DFT results

reaction SiN(C(CH3)(NCH3))(CH3)* → Me-amd* + Si* on Co/Si-terminated CoSi2(110), Me-amd: N,N'-dimethylacetamidinate
functional: RPBE//rev-vdW-DF2
remark: not checked against measurements
energy of reaction with all species adsorbed separately: 0.39 eV

β-PbF2(111), ligand transfer F* + AlCl(CH3)2 → Cl* + AlF(CH3)2, which hands Cl to a top Pb atom (originally bonded to 7 F), 1.35 nm² cell
functional: rev-vdW-DF2//r2SCAN+rVV10
remark: not checked against measurements; may include a rearrangement of the surface
E_rxn, isolated reactants to isolated products: -0.13 eV

elementary step Al(CH3CH(CH2)CH3)Cl* → CH3CH(CH2)CH3* + AlCl* on NiAl(100) (Al termination)
functional: rev-vdW-DF2
remark: this method puts whole depositions too far uphill
energy of reaction with all species adsorbed separately: -0.52 eV

the reaction Ru(Me-amd)(CO)2* → Ru(CO)2* + Me-amd* on Al/Ru-terminated RuAl(110), Me-amd: N,N'-dimethylacetamidinate
functional: RPBE//rev-vdW-DF2
remark: this method puts whole depositions too far uphill
energy of reaction with all species adsorbed separately: -0.05 eV

clean (2×2)-reconstructed GaAs(111)B surface, reaction H2S(g) → SH* + H* (dissociative adsorption) at two atoms of one trimer (bare As and bare As), surface supercell of 1.66 nm²
functional: r2SCAN+rVV10
remark: not checked against measurements; other bonds change too
product energy referenced to the separated reactants: 1.26 eV

clean (0001) facet of α-phase Al2O3, reaction SiH3* → SiH2* + H* (further dissociation; following SiH3(NiPr2) → SiH3* + NiPr2*; the grafted Si is bonded to one O of the surface), surface supercell of 1.37 nm²
functional: HSE06-D3(BJ)//r2SCAN+rVV10
remark: not checked against measurements
reaction energy: -0.45 eV
E_rxn to the product, at the best site located: -0.97 eV

NH3* + I* → NH2* + HI* on Mo(110) (6.2 I/nm² precoverage), A = 1.12 nm²
functional: RPBE//rev-vdW-DF2
remark: not checked against measurements
energy of reaction with all species adsorbed separately: 1.63 eV

α-cristobalite SiO2(101) with 4.9 Q3 silanols (single Si-OH) per nm², reaction O-La(C5H5)2* + O3 → O-La(C5H5)(C5H5O3)* (oxidant's insertion; following O-H* + LaCp3 → O-La(C5H5)2* + CpH; the grafted La is bonded to two O and two OH of the surface), surface supercell of 1.63 nm²
functional: r2SCAN+rVV10
remark: not checked against measurements
reaction energy relative to the separated reactants, product at the best site found: -1.07 eV

CCHCHCHO + O → CCHCHCO + OH reaction with all species adsorbed on Pt(111)
functional: r2SCAN+rVV10//rev-vdW-DF2
remark: not checked against measurements
energy of reaction with all species adsorbed separately: -0.25 eV

reaction Rh(acac)(cod)* + H* → Rh(cod)* + Hacac* on Rh(211), Hacac: acetylacetone (enol), acac: acetylacetonate, cod: 1,5-cyclooctadiene
functional: RPBE//rev-vdW-DF2
remark: this method puts whole depositions too far uphill
energy of reaction with all species adsorbed separately: -1.04 eV

ZrBr4* + AlH2* → AlH2Br* + ZrBr3* on the Al-terminated D023 ZrAl3(110) surface
functional: rev-vdW-DF2
remark: this method puts whole depositions too far uphill
energy of reaction with all species adsorbed separately: 0.23 eV

4H-SiC(000-1), with one H on each top C atom, etch step (*Si)CH3 + H(g) → *Si• + CH4(g) (H• breaking the last C-Si back bond, from the C side; once the site has reacted with 2 H2), 0.98 nm² cell
functional: RPBE//r2SCAN+rVV10
remark: not checked against measurements; may include the relief of strain in an etched pit; on the hexagonally stacked one of this polytype's two terraces
E(separated products) − E(separated reactants): -3.12 eV
reaction energy ΔEr (free reactants to adsorbed products, desorption excluded): -3.00 eV
desorption energy of the gas-phase product: -0.12 eV

C2H4(a) → CH2CH(a) + H(a) on the Al-terminated (10-11) face of Ni2Al3
functional: RPBE//rev-vdW-DF2
remark: not checked against measurements
energy of reaction with all species adsorbed separately: 0.60 eV

the reaction CO2* → CO* + O* on Ru/Si-terminated CsCl-type RuSi(110) precovered with 6.2 CO per nm², 0.97 nm² cell
functional: r2SCAN+rVV10//rev-vdW-DF2
remark: not checked against measurements
energy of reaction with all species adsorbed separately: -1.01 eV

a-HfAl2O5, reaction Al-O + H2 → Al-H + H-O of one molecule with one Al-O bond, one representative bond, r = 1.79 Å, attacked atom Al (neighbors O ×4), leaving atom O (neighbors Al ×2, Hf ×2, angles to the bond 107°/109°/110°)
functional: r2SCAN+rVV10
remark: this method missed its lab check on reaction energies; a learned potential made the glass; other bonds change too; the search is unsure in glasses with a metal; the attacked bond doesn't fully break
E(product) − E(empty glass) − E(free molecule): 1.98 eV

elementary step *SiClI → *SiI + *Cl on the Ni/Si-terminated (010) facet of NiSi in the cell setting with b < a < c
functional: RPBE//rev-vdW-DF2
remark: not checked against measurements
energy of reaction with all species adsorbed separately: -0.29 eV

reaction TaH(NH3)Cp2* → TaH(NH2)Cp2* + H* on N-terminated ε-TaN(10-11)
functional: RPBE//rev-vdW-DF2
remark: this method puts whole depositions too far uphill; an adsorbate's ring lies on the surface, and has nearly left its metal
energy of reaction with all species adsorbed separately: -1.09 eV

the reaction CHCCHCHC* → CHCHC* + CHC* on Ir(100)
functional: optB88-vdW//rev-vdW-DF2
remark: not checked against measurements
energy of reaction with all species adsorbed separately: 0.35 eV

otherwise uncovered Si(001)-2×1 surface, one Ge atom buried just below the reacting site, reaction SiH2Cl* → SiH2* + Cl* (decomposition of an adsorbed fragment; the group's Cl moves to a surface Si atom that is three or more bonds from its site, and its Si atom bonds to a surface Si atom that is two bonds from its site) at the two atoms of one dimer (Si-SiH2Cl and Si-Cl), surface supercell of 2.36 nm²
functional: rev-vdW-DF2//r2SCAN+rVV10
remark: not checked against measurements; a state with two lone dangling bonds may have a lower, spin-polarized form; the reference surface relaxed to a lower form
reaction energy: -0.32 eV

cleavage of CH3CHCH3* into CH3CCH3* and H* on Al/Cu-terminated η2-CuAl(001) (setting with b shortest and a longest)
functional: optB88-vdW//rev-vdW-DF2
remark: not checked against measurements
energy of reaction with all species adsorbed separately: 0.57 eV

HfH(NH2)Cl2* dissociation to Hf(NH2)Cl2* + H* on the HfN(100) surface exposing both Hf and N
functional: rev-vdW-DF2
remark: this method puts whole depositions too far uphill
energy of reaction with all species adsorbed separately: 1.16 eV

surface step HCl_ads → Cl_ads + H_ads on Mo3Si(110) (Si-terminated) with 8.9 C per nm² preadsorbed, A = 1.35 nm²
functional: r2SCAN+rVV10//rev-vdW-DF2
remark: not checked against measurements; the surface itself rearranges; may include a further rebuilding of the surface
energy of reaction with all species adsorbed separately: -1.83 eV

the reaction Ni(Me-amd)* → Ni* + Me-amd* on Si-terminated NiSi2(111) precovered with 15.6 Ni per nm², 1.15 nm² cell, Me-amd: N,N'-dimethylacetamidinate
functional: rev-vdW-DF2
remark: this method puts whole depositions too far uphill
energy of reaction with all species adsorbed separately: 0.22 eV

reaction Ti(CH3)2Cp2* → Ti(CH3)Cp2* + CH3* on N/Ti-terminated TiN(100)
functional: rev-vdW-DF2
remark: this method puts whole depositions too far uphill
energy of reaction with all species adsorbed separately: -0.43 eV